First-principles data

According to transition-state theory on rev-vdW-DF2//r2SCAN+rVV10, H2 adsorbed on a full inhibitor layer of ethanol (bound by EtOH → C2H5O* + H*; 5.1 per nm²) on bare C54 TiSi2(001) surface (1.57 nm² cell, gas at 10 Pa) (remark: r2SCAN+rVV10 missed its lab check on layers' densities and losses; the reference surface relaxed to a lower form; the slab has a lower form) has a log10 θeq of the intact molecule at 250 °C, neglecting reactions of -6.3.
At the RPBE//r2SCAN+rVV10 level, the reaction RuO4 → RuO3* + O* on W(110) + (2×1)-O(3-fold hollow) at θ = 1/2 (1.13 nm² cell) (remark: r2SCAN+rVV10 missed its lab check on barriers; a higher saddle may lie on the way; a lower path may exist; other bonds change too) shows a ΔETS (vs. separated reactants) of -4.46 eV.